We ran rev-vdW-DF2 on Ti(NH₂)F(a) → Ti(NH₂)(a) + F(a) on TiN(100)-N/Ti and found that its Ti-F bond length in the transition state (breaking bond) is 2.87 Å, its absolute value of the transition-state imaginary frequency, frozen slab is 25 1/cm, its transition-state net Bader charge of the adsorbate is -0.01 e and its zero-point vibrational energy correction to the forward reaction barrier is -0.06 eV.
When the reaction TiF* + H* → Ti* + HF* on Al-terminated Al₃Ti(110) is calculated with rev-vdW-DF2, the Ti-F bond length in the transition state (breaking bond) is 3.84 Å, the d_TS(F-H), forming bond is 0.95 Å, the absolute value of the transition-state imaginary frequency, frozen slab is 36 1/cm, the transition-state net Bader charge of the adsorbate is 0.52 e and the zero-point vibrational energy correction to the forward reaction barrier is 0.05 eV.